crystal & case & theory & remark & standard Gibbs energy change at 25 °C [kJ/mol] \\
\hline
aqueous conversion of [Ce(C2O4)(H2O)6]²⁺ (square antiprismatic, singlet, ligand bound by 2 carboxyl O) to [Ce(C2HO4)(OH)(H2O)6]²⁺ (tricapped trigonal prismatic, singlet, ligand bound by 2 carboxyl O, protonated at carboxyl O) & balanced by liquid water; ligand, in any protonation state: oxalate & PBE0-D3(BJ)/SMD//B3LYP-D4 with no outer waters & not checked against measurements & 28.0 \\
aqueous conversion of [Cu(C7H6N2)(OH)(H2O)4]⁺ (octahedral, doublet, ligand bound by 1 ring N, protonated at ring N) to [Cu(C7H6N2)(OH)(H2O)3]⁺ (square pyramidal, doublet, ligand bound by 1 ring N, protonated at ring N) & balanced by liquid water; ligand, in any protonation state: benzimidazole & ωB97M-V/SMD//B3LYP-D4 with no outer waters & not checked against measurements & -3.0 \\
aqueous conversion of [Sr(H2O)9]²⁺ (tricapped trigonal prismatic, singlet) to [Sr(H2O)7]²⁺ (capped trigonal prismatic, singlet) & atom balance closed with H2O(liq) & LC-ωPBE-D3(BJ)/SMD//B3LYP-D4 with no outer waters & not checked against measurements & -8.9 \\
the aqueous conversion of [Cu(C3H6NO2)(H2O)4]⁺ (octahedral, doublet, ligand bound by 1 amine N and 1 carboxyl O) to [Cu(C3H6NO2)(H2O)2]⁺ (square planar, doublet, ligand bound by 1 amine N and 1 carboxyl O) & balanced by liquid water; ligand, in any protonation state: L-alaninate & LC-ωPBE-D3(BJ)/SMD//B3LYP-D4 with no outer waters & not checked against measurements & -2.0 \\
aqueous conversion of [WO2(C2HO4)(C2H2O4)(OH)(H2O)] (distorted octahedral, singlet, ligand bound by 2 carboxyl O, protonated at carboxyl O ×3) to [WO2(C2HO4)(C2H2O4)(OH)] (octahedral, singlet, ligand bound by 3 carboxyl O, protonated at carboxyl O ×3) & balanced by liquid water; ligand, in any protonation state: oxalate & r2SCAN-D4/SMD//B3LYP-D4 with no outer waters & not checked against measurements & -3.7 \\
aqueous conversion of [WO(O2)2(H2O)2] (distorted pentagonal bipyramidal, singlet, ligand bound by 4 O) to [WO(HO2)(O2)(OH)(H2O)2] (pentagonal bipyramidal, singlet, ligand bound by 3 O, protonated at O) & balanced by liquid water; ligand, in any protonation state: peroxide & LC-ωPBE-D3(BJ)/SMD//B3LYP-D4 with no outer waters & not checked against measurements & 26.5 \\
aqueous conversion of [Cu(C3H5NO2S)(H2O)3] (square pyramidal, doublet, ligand bound by 1 amine N and 1 thiol S) to [Cu(C3H5NO2S)(H2O)3] (trigonal bipyramidal, doublet, ligand bound by 1 amine N and 1 thiol S) & ligand, in any protonation state: L-cysteinate & ωB97M-V/SMD//B3LYP-D4 with 12 explicit outer waters and a learned potential's vibrations & not checked against measurements; unsure by about 10 kJ/mol & 19.0 \\
aqueous conversion of [FeCl2(OH)(H2O)2] (distorted trigonal bipyramidal, sextet) to [FeCl2(OH)(H2O)3] (octahedral, sextet) & atom balance closed with H2O(liq) & PBE0-D3(BJ)/SMD//B3LYP-D4 with no outer waters & not checked against measurements & 9.5 \\
octahedral-to-trigonal-bipyramidal coordination change from singlet [Cd(OH)(H$_{2}$O)$_{5}$]⁺ to singlet [Cd(OH)(H$_{2}$O)$_{4}$]⁺ in water & atom balance closed with H2O(liq) & ωB97M-V/SMD//B3LYP-D4 with no outer waters & not checked against measurements & 0.4 \\
conversion of singlet distorted octahedral [ReO$_{3}$F(H$_{2}$O)$_{2}$] to singlet trigonal bipyramidal [ReO$_{3}$F(H$_{2}$O)] in aqueous solution & atom balance closed with H2O(liq) & PBE0-D3(BJ)/SMD//B3LYP-D4 with no outer waters & not checked against measurements & 5.2 \\
aqueous conversion of [Ag(C2H7NO)(H2O)]⁺ (linear, singlet, ligand bound by 1 amine N, protonated at alcohol O) to [Ag(C2H7NO)(H2O)2]⁺ (T-shaped, singlet, ligand bound by 1 amine N, protonated at alcohol O) & balanced by liquid water; ligand, in any protonation state: ethanolamine & ωB97M-V/SMD//B3LYP-D4 with 12 explicit outer waters and a learned potential's vibrations & not checked against measurements; unsure by about 10 kJ/mol & 15.0 \\
the aqueous conversion of [Ce(NH3)(OH)(H2O)7]³⁺ (capped square antiprismatic, singlet) to [Ce(NH3)(OH)(H2O)5]³⁺ (capped trigonal prismatic, singlet) & balanced by liquid water & LC-ωPBE-D3(BJ)/SMD//B3LYP-D4 with no outer waters & not checked against measurements & -15.8 \\